formula; space group; functional; bulk elastic modulus [GPa]
orthorhombic Co1 Cu1 Rh4 Ru2; #21; DFT (PBEsol); 274